Calculated properties

Task: estimate the r²SCAN + Boltzmann transport with a constant relaxation time result for L21 AgAuZn2 (at the r2SCAN equilibrium geometry) (remark: this method missed its lab check on Hall coefficients for a constant mean free path).
Answer: ordinary RH at 295 K (low-field limit, negative if electron-like) 0.477 ×10⁻¹⁰ m³/C

Task: estimate the r²SCAN + SOC + Boltzmann transport with a constant mean free path result for orthorhombic B6Ca3Rh8 in Fmmm, orthorhombic (r²SCAN geometry, a < b < c setting) (remark: not checked against measurements).
Answer: transverse orbital magnetoresistance Δρ/ρ at Bλ = 100 T nm (averaged over three axes) 2.1 %, transverse orbital magnetoresistance Δρ/ρ at Bλ = 1000 T nm (averaged over three axes) 62 %, orbital LMR at B × MFP = 100 T nm (mean of three axes) 0.44 % and orbital LMR at B × MFP = 1000 T nm (mean of three axes) 9.4 %

Q: What does ωB97X-D3(BJ) give for gaseous In(hmds)⁺ (doublet, cation of: (bis(trimethylsilyl)amido)indium)?
A: The distance between In and N is 2.361 Å.

Q: What does rev-vdW-DF2//r²SCAN+rVV10 give for the reaction [C5H7O2]* + MoOF4 → F* + [C5H7O2]MoOF3* at a full inhibitor layer of acetylacetone (enol) (bound by Hacac → C5H7O2* + ½ H2; 3.3 per nm²) on bare Mo(110) (1.54 nm² cell) (remark: not checked against measurements)?
A: The E(adsorbed products) − E(separated reactants) is -0.49 eV.